First-principles data

crystal, symmetry, case, theory, remark, result
AuAsO3, C2/m, "neutral O vacancy (2-fold site), 30-atom cell", DFT-r2SCAN, -, average outward displacement of the defect's nearest neighbors -0.006 Å; max. displacement of host atoms 0.208 Å
Se3 Te1 W2, No. 187, "neutral tungsten-site vacancy (V_{W}) (site 1 of 3), supercell size: 36 atoms", r2SCAN+rVV10, -, average outward displacement of the defect's nearest neighbors 0.041 Å; max. displacement of host atoms 0.069 Å
Al3As2Sb, P1, "neutral Al vacancy (site 3 of 6), 24-atom cell", DFT-PBEsol, -, average outward displacement of the defect's nearest neighbors -0.243 Å; max. displacement of host atoms 0.635 Å
C3 P2 Ti5, No. 166, "neutral phosphorus antisite on the carbon site (P_{C}) (site 2 of 2), supercell size: 40 atoms", DFT-r2SCAN, -, average outward displacement of the defect's nearest neighbors 0.130 Å; max. displacement of host atoms 0.140 Å
Ge3 Y2, No. 71, "neutral yttrium-site vacancy (V_{Y}), supercell size: 25 atoms", DFT-PBEsol, -, average outward displacement of the defect's nearest neighbors -0.043 Å; max. displacement of host atoms 0.251 Å
Zr2IrPtSi2, Pmn21, "neutral Zr-on-Ir antisite, 24-atom cell", DFT-r2SCAN, doubtful: the result may have an error that comes from the set-up or the analysis, average outward displacement of the defect's nearest neighbors 0.133 Å
In6 P5 Sb1, No. 156, "neutral phosphorus-site vacancy (V_{P}) (site 5 of 5), supercell size: 36 atoms", DFT-r2SCAN, -, average outward displacement of the defect's nearest neighbors -0.398 Å; max. displacement of host atoms 1.285 Å
C2 N2 Nb3 Ti1, No. 139, "neutral niobium-site vacancy (V_{Nb}) (next to 4 C and 2 N), supercell size: 32 atoms", DFT-r2SCAN, -, average outward displacement of the defect's nearest neighbors 0.021 Å; max. displacement of host atoms 0.131 Å
Al4PAsSb2, R3m, "neutral Al-on-Sb antisite (site 2 of 2), 32-atom cell", DFT-r2SCAN, -, average outward displacement of the defect's nearest neighbors -0.065 Å; max. displacement of host atoms 0.116 Å
Ge6 Hf5 Mo5, No. 150, "neutral hafnium-site vacancy (V_{Hf}) (15-fold site), supercell size: 32 atoms", DFT-r2SCAN, -, average outward displacement of the defect's nearest neighbors -0.007 Å; max. displacement of host atoms 0.292 Å
As2 Ga1 In6 P5, No. 8, "neutral indium-site vacancy (V_{In}) (site 3 of 6), supercell size: 42 atoms", DFT-r2SCAN, -, average outward displacement of the defect's nearest neighbors -0.369 Å; max. displacement of host atoms 0.406 Å
As5 In8 P3, No. 156, "neutral arsenic-site vacancy (V_{As}) (site 2 of 5), supercell size: 48 atoms", DFT-r2SCAN, -, average outward displacement of the defect's nearest neighbors -0.360 Å; max. displacement of host atoms 0.366 Å
RhCo3Sb12, R-3, "neutral Sb-on-Co antisite, 32-atom cell", DFT-r2SCAN, -, average outward displacement of the defect's nearest neighbors 0.311 Å; max. displacement of host atoms 0.351 Å
Sc5BiTe4, Immm, "neutral Sc vacancy (site 3 of 3), 30-atom cell", DFT-r2SCAN, -, average outward displacement of the defect's nearest neighbors -0.019 Å; max. displacement of host atoms 0.038 Å
Fe4 Ni8 Y1, No. 12, "neutral iron antisite on the nickel site (Fe_{Ni}) (14-fold site), supercell size: 26 atoms", DFT-r2SCAN, -, average outward displacement of the defect's nearest neighbors 0.005 Å; max. displacement of host atoms 0.051 Å
Zr2PbC MAX phase, -, "neutral lead-site vacancy (V_{Pb}), supercell size: 32 atoms", DFT-r2SCAN, -, average outward displacement of the defect's nearest neighbors -0.013 Å; max. displacement of host atoms 0.063 Å